| compound | space group | case | functional | result |
|---|---|---|---|---|
| AgAlSi2P4 | I-42m | - | HSE06+D3 | volume 18.9 Å3/atom |
| CuY<sub>3</sub>P<sub>3</sub> | P6<sub>3</sub>/mmc, hexagonal | - | r²SCAN | volume 20.4 Å3/atom |
| CuK<sub>3</sub>O<sub>3</sub> | P-1, triclinic | - | r2SCAN+U | compression modulus 44 GPa |
| MgLi<sub>2</sub>B<sub>2</sub> | R-3m, rhombohedral | - | r2SCAN+rVV10 | total magnetic moment per atom 0.00 μB/atom |
| WYBaKO<sub>6</sub> | F-43m, cubic | temperature: 900, carriers: electrons, doping: 19 | r2SCAN's bands with HSE06's correction to the gap (with spin-orbit coupling) | calculated band gap including spin-orbit coupling 3.92 eV |
| AcMgCdAl2 | I-4m2 | spin-orbit: if heavy | the Boltzmann equation for a metal (r2SCAN, scaled by Ziman's formula, with PBEsol's spin-orbit correction) | r2SCAN Ziman electron-phonon resistivity at 77 K, SOC-corrected where applicable 2.60 micro-ohm cm |
| CsTl3Sn4TeS5 | P21 | - | r2SCAN+rVV10 | enthalpy of formation -0.55 eV per atom |
| Sn<sub>3</sub>Ca<sub>2</sub>O<sub>8</sub> | R-3m, rhombohedral | - | HSE | calculated band-gap energy 4.22 eV |
| K3MgBiCN2 | P3m1 | - | HSE | calculated band-gap energy 1.10 eV |
| Hf2TiC3 | P-3m1 | - | phonons alone in r2SCAN, at 300 K | r2SCAN electron mean free path at room temperature 20.9 nm |
| SnHf<sub>2</sub>B<sub>2</sub> | R-3m, rhombohedral | - | rev-vdW-DF2 | enthalpy of formation -0.72 eV per atom |
| SrMn(CO3)2 | P63/m | - | r2SCAN+U, with HSE06's ε∞ | static dielectric constant κ 9.1 |